DFT results

compound, case, theory, remark, result
amorphous Mg14.29Al28.57O57.14, "interstitial B atom (B_i), mean over sites", DFT-HSE06, this method failed its lab check; a learned potential made the glass, transition level above valence band (+3/+2) 4.44 eV; transition level below conduction band (+3/+2) 0.73 eV; transition level above valence band (+2/+1) 3.34 eV; transition level below conduction band (+2/+1) 1.83 eV; transition level above valence band (+3/+1) 3.89 eV; transition level below conduction band (+3/+1) 1.28 eV
amorphous Si42.86N57.14, "Si-site Zr (Zr_Si), mean over sites", DFT-r2SCAN, the same calculation in HSE06 failed its lab check in oxides; a learned potential made the glass, transition level above valence band (+1/0) -0.15 eV; transition level above valence band (0/-1) 2.59 eV
amorphous Si0.79Sr0.16Mg0.05O0.648N0.761, -, r2SCAN+rVV10, a learned potential made the glass; this method failed its lab check; its conductivities tend to be low, Allen-Feldman thermal conductivity (100 K) 0.399 W/(m K); Allen-Feldman thermal conductivity (150 K) 0.601 W/(m K); Allen-Feldman thermal conductivity (200 K) 0.749 W/(m K); Allen-Feldman thermal conductivity (250 K) 0.859 W/(m K); Allen-Feldman thermal conductivity (400 K) 1.05 W/(m K); Allen-Feldman thermal conductivity (500 K) 1.12 W/(m K)
amorphous B0.5Si0.5O1.5N0.167, -, r2SCAN+rVV10, a learned potential made the glass; the cells have voids, longitudinal speed of sound 4.98 km/s; transverse speed of sound 2.93 km/s